First-principles data

amorphous 1:1:2 indium-gallium-zinc oxide, O atom (bonded to 1 In, 1 Ga and 2 Zn at 1.85 to 2.27 Å), defect-free, quenched sample 2; HSE06 on r2SCAN geometries (remark: such values missed their lab check; a learned potential made the glass); quadrupole coupling C_Q of ¹⁷O 3.13 MHz
amorphous 2:1:2 indium-gallium-zinc oxide, O atom (bonded to 2 Ga and 1 Zn; 2.58 Å from the defect) at interstitial H (charge -1; as H on metal; nearest metals Ga at 1.6 Å, Ga at 2.1 Å, Zn at 2.9 Å, Ga at 3.2 Å and Ga at 3.2 Å); HSE06 on r2SCAN geometries (remark: such values missed their lab check; a learned potential made the glass; usually not the lowest form at this charge); quadrupole coupling C_Q of ¹⁷O 4.79 MHz
low-density amorphous InGaZnO4 (5.24 g/cm³), O atom (bonded to 3 In and 1 Zn at 1.98 to 2.23 Å), defect-free, quenched sample 1; r2SCAN with semicore states (remark: such values missed their lab check; a learned potential made the glass); quadrupole coupling C_Q of ¹⁷O -2.32 MHz
amorphous 3:1:2 indium-gallium-zinc oxide, O atom (bonded to 2 Ga and 1 Zn; 2.56 Å from the defect) at an O vacancy (charge +2; the missing O was bonded to 1 In, 1 Ga and 2 Zn; nearest metals Ga at 1.9 Å, In at 2.4 Å, Zn at 2.4 Å, Zn at 2.9 Å and Zn at 3.0 Å); HSE06 on r2SCAN geometries (remark: such values missed their lab check; a learned potential made the glass; includes a lasting rearrangement of the glass); quadrupole coupling C_Q of ¹⁷O 3.38 MHz
amorphous 2:2:1 indium-gallium-zinc oxide, O atom (bonded to 1 In and 2 Ga; 3.34 Å from the defect) at interstitial H (charge -1; as H on metal; nearest metals Ga at 1.5 Å, Ga at 2.5 Å, In at 2.6 Å, In at 3.0 Å and In at 3.1 Å); HSE06 on r2SCAN geometries (remark: such values missed their lab check; a learned potential made the glass; usually not the lowest form at this charge; includes a lasting rearrangement of the glass); quadrupole coupling C_Q of ¹⁷O 2.70 MHz
amorphous In-Zn-O with In:Zn = 5:1, O atom (bonded to 3 In; 3.87 Å from the defect) at interstitial H (charge +1; as a hydroxyl; nearest metals In at 2.6 Å, In at 2.7 Å, In at 2.7 Å, In at 2.8 Å and In at 3.0 Å); LAK on r2SCAN geometries (remark: such values missed their lab check; a learned potential made the glass); quadrupole coupling C_Q of ¹⁷O 3.14 MHz
amorphous 10:1:1 indium-gallium-zinc oxide, O atom (bonded to 3 In and 1 Zn; 2.84 Å from the defect) at interstitial H (charge -1; as a hydroxyl; nearest metals In at 2.6 Å, Ga at 2.7 Å, In at 2.7 Å, In at 3.1 Å and Zn at 3.2 Å); LAK on r2SCAN geometries (remark: such values missed their lab check; a learned potential made the glass; metals trap two of the electrons, and in HSE06 such forms are almost never as stable as charge +1; includes a lasting rearrangement of the glass); quadrupole coupling C_Q of ¹⁷O -2.10 MHz
amorphous In-Ga-O with In:Ga = 1:1, O atom (bonded to 2 In and 1 Ga; 2.91 Å from the defect) at an O vacancy (charge +2; the missing O was bonded to 3 In and 1 Ga; nearest metals Ga at 2.0 Å, In at 2.3 Å, In at 2.5 Å, In at 2.7 Å and In at 3.3 Å); r²SCAN (remark: such values missed their lab check; a learned potential made the glass); quadrupole coupling C_Q of ¹⁷O 5.18 MHz; field-gradient asymmetry η 0.16
amorphous In-Zn-O with In:Zn = 1:3, O atom (bonded to 1 In and 3 Zn; 3.60 Å from the defect) at interstitial H (charge +1; as a hydroxyl; nearest metals Zn at 2.3 Å, Zn at 2.4 Å, Zn at 2.5 Å, Zn at 2.6 Å and Zn at 2.7 Å); HSE06 on r2SCAN geometries (remark: such values missed their lab check; a learned potential made the glass); quadrupole coupling C_Q of ¹⁷O 2.71 MHz
amorphous In-Ga-Zn oxide (In:Ga:Zn = 3:2:1), O atom (bonded to 2 In and 1 Zn; 3.65 Å from the defect) at interstitial H (charge -1; as a hydroxyl; nearest metals In at 2.6 Å, In at 2.7 Å, In at 2.9 Å, In at 2.9 Å and Ga at 3.2 Å); LAK on r2SCAN geometries (remark: such values missed their lab check; a learned potential made the glass; it may ionize in a larger cell; metals trap two of the electrons, and in HSE06 such forms are almost never as stable as charge +1; the sign means little, as η is near 1); quadrupole coupling C_Q of ¹⁷O -3.70 MHz
amorphous 2:1:1 indium-gallium-zinc oxide, O atom (bonded to 1 In, 1 Ga and 2 Zn at 1.89 to 2.14 Å), defect-free, quenched sample 7; HSE06 on r2SCAN geometries (remark: such values missed their lab check; a learned potential made the glass); quadrupole coupling C_Q of ¹⁷O 3.40 MHz
amorphous 1:1:4 indium-gallium-zinc oxide, O atom (bonded to 1 Ga and 2 Zn; to 1 Ga and 3 Zn without the defect; 3.00 Å from the defect) at an O vacancy holding one H (charge +1; as H on metal; the missing O was bonded to 1 Ga and 2 Zn; nearest metals Zn at 1.9 Å, Ga at 1.9 Å, Zn at 2.3 Å, Zn at 3.5 Å and In at 3.6 Å); r²SCAN (remark: such values missed their lab check; a learned potential made the glass); quadrupole coupling C_Q of ¹⁷O 2.44 MHz; field-gradient asymmetry η 0.49
amorphous 4:1:1 indium-gallium-zinc oxide, O atom (bonded to 3 In and 1 Ga; 3.37 Å from the defect) at interstitial H (charge -1; as a hydroxyl; nearest metals In at 2.4 Å, Zn at 2.6 Å, In at 2.8 Å, In at 2.8 Å and In at 3.1 Å); HSE06 on r2SCAN geometries (remark: such values missed their lab check; a learned potential made the glass; metals trap two of the electrons, and in HSE06 such forms are almost never as stable as charge +1; includes a lasting rearrangement of the glass); quadrupole coupling C_Q of ¹⁷O 1.83 MHz
amorphous Ga-Zn-O with Ga:Zn = 2:1, O atom (bonded to 3 Ga and 1 Zn; 3.51 Å from the defect) at an O vacancy (charge +2; the missing O was bonded to 2 Ga and 2 Zn; nearest metals Ga at 1.8 Å, Zn at 2.3 Å, Zn at 2.6 Å, Ga at 2.6 Å and Zn at 3.0 Å); r²SCAN (remark: such values missed their lab check; a learned potential made the glass; includes a lasting rearrangement of the glass; the sign means little, as η is near 1); quadrupole coupling C_Q of ¹⁷O 2.60 MHz; field-gradient asymmetry η 0.96
amorphous 1:3:2 indium-gallium-zinc oxide, O atom (bonded to 2 Ga and 1 Zn; 2.76 Å from the defect) at an O vacancy (charge +2; the missing O was bonded to 1 In and 2 Ga; nearest metals Ga at 2.3 Å, In at 2.3 Å, Ga at 2.8 Å, Ga at 3.2 Å and Ga at 3.2 Å); r²SCAN (remark: such values missed their lab check; a learned potential made the glass); quadrupole coupling C_Q of ¹⁷O 6.00 MHz; field-gradient asymmetry η 0.22
amorphous 5:1:3 indium-gallium-zinc oxide, O atom (bonded to 3 In and 1 Zn at 1.98 to 2.46 Å), defect-free, quenched sample 4; r2SCAN with semicore states (remark: such values missed their lab check; a learned potential made the glass; the sign means little, as η is near 1); quadrupole coupling C_Q of ¹⁷O -2.84 MHz
amorphous 4:2:3 indium-gallium-zinc oxide, O atom (bonded to 1 In, 1 Ga and 1 Zn at 1.84 to 2.16 Å), defect-free, quenched sample 3; LAK on r2SCAN geometries (remark: such values missed their lab check; a learned potential made the glass); quadrupole coupling C_Q of ¹⁷O 4.92 MHz
amorphous-phase In2O3, O atom (bonded to 3 In at 2.08 to 2.38 Å), defect-free, quenched sample 4; r2SCAN with semicore states (remark: such values missed their lab check; a learned potential made the glass); quadrupole coupling C_Q of ¹⁷O 3.94 MHz
amorphous In-Ga oxide (In:Ga = 3:1), O atom (bonded to 4 In at 2.06 to 2.54 Å), defect-free, quenched sample 3; LAK on r2SCAN geometries (remark: such values missed their lab check; a learned potential made the glass); quadrupole coupling C_Q of ¹⁷O 1.67 MHz
amorphous 2:3:1 indium-gallium-zinc oxide, O atom (bonded to 1 In, 1 Ga and 1 Zn at 1.86 to 2.04 Å), defect-free, quenched sample 2; LAK on r2SCAN geometries (remark: such values missed their lab check; a learned potential made the glass); quadrupole coupling C_Q of ¹⁷O 4.47 MHz
amorphous In-Ga-Zn oxide (In:Ga:Zn = 1:4:1), O atom (bonded to 3 Ga; 3.16 Å from the defect) at an O vacancy holding two H (charge 0; as two H on metals; the missing O was bonded to 1 In and 2 Ga; nearest metals Ga at 2.1 Å, Ga at 2.4 Å, In at 2.5 Å, Ga at 2.9 Å and Ga at 3.3 Å); r²SCAN (remark: such values missed their lab check; a learned potential made the glass); quadrupole coupling C_Q of ¹⁷O 4.87 MHz; field-gradient asymmetry η 0.58
amorphous 1:3:6 indium-gallium-zinc oxide, O atom (bonded to 2 Ga and 2 Zn; 3.13 Å from the defect) at an O vacancy (charge 0; the missing O was bonded to 1 Ga and 3 Zn; nearest metals Zn at 2.1 Å, Zn at 2.1 Å, Zn at 2.5 Å, Ga at 2.6 Å and Ga at 3.1 Å); r²SCAN (remark: such values missed their lab check; a learned potential made the glass); quadrupole coupling C_Q of ¹⁷O 2.09 MHz; field-gradient asymmetry η 0.28
amorphous 5:1:6 indium-gallium-zinc oxide, O atom (bonded to 1 In and 2 Zn; 2.55 Å from the defect) at an O vacancy holding one H (charge -1; as H on metal; the missing O was bonded to 4 In; nearest metals In at 1.7 Å, In at 2.2 Å, In at 2.3 Å, In at 2.6 Å and In at 3.7 Å); HSE06 on r2SCAN geometries (remark: such values missed their lab check; a learned potential made the glass; it may ionize in a larger cell; metals trap two of the electrons, and in HSE06 such forms are almost never as stable as charge +1); quadrupole coupling C_Q of ¹⁷O -5.53 MHz
amorphous 1:2:1 indium-gallium-zinc oxide, O atom (bonded to 1 In and 2 Ga; 3.41 Å from the defect) at interstitial H (charge -1; as a hydroxyl; nearest metals Ga at 2.5 Å, Ga at 2.6 Å, Zn at 2.6 Å, In at 2.8 Å and Ga at 2.8 Å); HSE06 on r2SCAN geometries (remark: such values missed their lab check; a learned potential made the glass; it may ionize in a larger cell; metals trap two of the electrons, and in HSE06 such forms are almost never as stable as charge +1); quadrupole coupling C_Q of ¹⁷O -3.99 MHz
amorphous 3:1:1 indium-gallium-zinc oxide, O atom (bonded to 2 In and 1 Zn; 2.99 Å from the defect) at an O vacancy holding one H (charge -1; as H on metal; the missing O was bonded to 2 In and 2 Zn; nearest metals Ga at 1.6 Å, In at 1.6 Å, Zn at 2.1 Å, Ga at 3.2 Å and Zn at 3.4 Å); r²SCAN (remark: such values missed their lab check; a learned potential made the glass; it may ionize in a larger cell; metals trap two of the electrons, and in HSE06 such forms are almost never as stable as charge +1; the sign means little, as η is near 1); quadrupole coupling C_Q of ¹⁷O -3.23 MHz; field-gradient asymmetry η 0.97